At the r2SCAN meta-GGA level, Ga6As2PSb3 in P31m shows an excess enthalpy over a mechanical mixture of P3m1 Ga2AsSb and P3m1 Ga2PSb of -1.362 meV/atom.